Nb3Au2(110) (I4/mmm, tetragonal) by r²SCAN → surface energy per unit area 1.80 J m⁻²
W2Mo(001) (Fmmm, orthorhombic) by r²SCAN → fluorine adsorption energy calculated with the r²SCAN functional -1.44 eV